compound	case	functional	remark	result
hydroxyl-covered α-Al₂O₃(0001) surface bearing 15.3 bridging OH groups nm⁻²	reaction O-H* + Hf(MeCp)2Me(OMe) → O-Hf(MeCp)2(OMe)* + CH4 (first ligand exchange), 1.37 nm² cell	transition-state theory on r2SCAN+rVV10	this method missed its lab check on barriers	log10 of the surface reaction rate constant in s⁻¹, starting from the adsorbed state, at 100 °C -9.6; log10 of the surface reaction rate constant in s⁻¹, starting from the adsorbed state, at 200 °C -4.8; log10 of the surface reaction rate constant in s⁻¹, starting from the adsorbed state, at 300 °C -1.7; log10 of the surface reaction rate constant in s⁻¹, starting from the adsorbed state, at 400 °C 0.5
Si(110) surface with each topmost Si atom bonded to one H atom	etch step (*Si)(*SiH)2SiF + HF(g) + HF(g) → (*Si)(*SiH)SiF2 + *SiH2 + HF(g) (HF breaking the Si-Si chain bond, with a second HF as the proton's relay), 1.25 nm² cell	transition-state theory on HSE06-D3(BJ)//r2SCAN+rVV10	r2SCAN+rVV10 missed its lab check on barriers; a lower path may exist	log10 k (k in s⁻¹, reaction from the adsorbed state, 25 °C) -25.5; log10 k (k in s⁻¹, reaction from the adsorbed state, 250 °C) -9.7; log10 k (k in s⁻¹, reaction from the adsorbed state, 600 °C) -1.4
Ge(110), with one H on each top Ge atom	etch step (*Ge)(*GeH)2GeH + HF(g) + H2O(g) → (*Ge)(*GeH)2GeF + H2(g) + H2O(g) (HF replacing H, with H2O as the proton's relay), 1.36 nm² cell	transition-state theory on r2SCAN+rVV10	this method missed its lab check on barriers	log10 k (k in s⁻¹, reaction from the adsorbed state, 25 °C) -11.0; log10 k (k in s⁻¹, reaction from the adsorbed state, 250 °C) -1.7; log10 k (k in s⁻¹, reaction from the adsorbed state, 600 °C) 3.3
α-cristobalite SiO₂(101) with 4.9 × 10¹⁴ F atoms per cm²	etch step (*O)SiF3 + *Si-F → *O-*Si + SiF4(g) (SiF4 leaving, with a neighbour's F; once the site has reacted with 2 HF), 1.63 nm² cell	transition-state theory on ωB97M-V//r2SCAN+rVV10 with a CCSD(T) cluster correction	r2SCAN+rVV10 missed its lab check on barriers; a lower path may exist	base-10 logarithm of the rate constant over the barrier, in s⁻¹, at 25 °C -41.6; base-10 logarithm of the rate constant over the barrier, in s⁻¹, at 250 °C -18.6; base-10 logarithm of the rate constant over the barrier, in s⁻¹, at 600 °C -6.4
otherwise adsorbate-free Si(001)-(2×1) capped by one monolayer of Ge	reaction SiCl2* → SiCl* + Cl* (decomposition of an adsorbed fragment; the group's Cl moves to a surface Ge atom that is two bonds from its site) bridging the two atoms of one dimer (Ge and Ge), 2.36 nm² cell	transition-state theory on r2SCAN+rVV10	this method missed its lab check on barriers	log k (base 10, s⁻¹), 400 °C 5.9; log k (base 10, s⁻¹), 600 °C 7.4; log k (base 10, s⁻¹), 800 °C 8.3; log k (base 10, s⁻¹), 1000 °C 9.0
bare silicon (001) wafer surface, 2×1 reconstructed	reaction SiH3CH3(g) → SiH2CH3* + H* (dissociative adsorption; SiH2CH3 goes to the P atom and H to the Si atom) at the two atoms of one dimer (bare Si and bare P), 2.36 nm² cell	transition-state theory on rev-vdW-DF2//r2SCAN+rVV10	r2SCAN+rVV10 missed its lab check on barriers	log10 of the surface reaction rate constant in s⁻¹, starting from the adsorbed state, at 800 °C 10.5
Si(001)-2x1:H containing one C atom in the subsurface position right below the reaction site	reaction H* + H* → H2(g) (recombinative desorption) at the two atoms of one dimer (Si-H and Si-H), 2.36 nm² cell	transition-state theory on r2SCAN+rVV10	this method missed its lab check on barriers	log k (base 10, s⁻¹), 400 °C -6.0; log k (base 10, s⁻¹), 600 °C -1.5; log k (base 10, s⁻¹), 800 °C 1.3; log k (base 10, s⁻¹), 1000 °C 3.2
β-Si3N4(0001) with 6.0 NH2 and 6.0 NH per nm²	etch step (*N)2(*NH)Si(OCH3) + HF(g) + H2O(g) → (*N)2(*NH)SiF + CH3OH(g) + H2O(g) (HF replacing OCH3, with H2O as the proton's relay), 1.50 nm² cell	transition-state theory on RPBE//r2SCAN+rVV10	r2SCAN+rVV10 missed its lab check on barriers; a lower path may exist	log10 k (k in s⁻¹, reaction from the adsorbed state, 25 °C) -21.9; log10 k (k in s⁻¹, reaction from the adsorbed state, 250 °C) -7.5; log10 k (k in s⁻¹, reaction from the adsorbed state, 600 °C) 0.2